{"compound": "interstitial H near the interface of Si3N4 on the polar faces of Al0.25Ga0.75N", "system": "3.6 Å into the Al0.25Ga0.75N from interface 1, the metal face, (0001), of Al0.25Ga0.75N against Si3N4, bonded to 1 N at charge +1, bonded to 1 Al + 2 Ga at charge -1", "method": "HSE", "remark": "one site in one model; a metastable level; the H stays a proton, with its electrons on the stack's own atoms; its depth differs with its charge; this method missed its lab check; includes rebonding", "vertical trap level above EV of Al0.25Ga0.75N, charge state -1 → 0 [eV]": 1.04, "E_rel (q: -1 → 0, after the vertical transition) [eV]": 1.43, "mass-weighted distortion ΔQ (0/-1) [amu^½ Å]": 6.1}